Crystal & Space group & Case & Functional & Remark & Result \\
\hline
B3PAsSb & Cm, no. 8 & - & PBEsol & - & volume per atom 14.2 A^3/atom \\
Na2Mg2Si2O7 & P-31m, no. 162 & - & LAK & - & E_form -2.86 eV/atom \\
TiMo2B4 & Immm, no. 71 & - & HSEsol & - & volume per atom 9.2 A^3/atom \\
Sr2Ir2GaSn & P4mm & - & PBEsol & - & volume per atom 24.0 A^3/atom \\
Sc2CoIn & Cmmm & - & PBEsol & - & volume per atom 18.2 A^3/atom \\
Mg2Y3Al & P-3m1, no. 164 & - & LDA (VWN)+SOC & - & D(E) averaged from about 0.2 eV below to about 0.2 eV above EF 1.026 states/eV per atom \\
GaAlP2 & R-3m & +1% biaxial strain in the (0001) plane & PBEsol & - & unit-cell edge length a 3.875 angstrom; c-axis lattice parameter 38.56 angstrom; ρ_calc 3.152 g/cm^3; mean nearest-neighbor separation 2.304 angstrom; smallest first-neighbour distance of aluminum 2.394 angstrom; longest center-to-vertex distance in the Al coordination polyhedron 2.592 angstrom \\
FeCu2Ga4 & I4/mmm, no. 139 & in the FeCu2Al4 lattice & HSE06 & doubtful: the cells may be in different spin or electronic states, so their differences needn't come from the stated change & D(E) averaged from about 0.2 eV below to about 0.2 eV above EF 0.222 states/eV per atom \\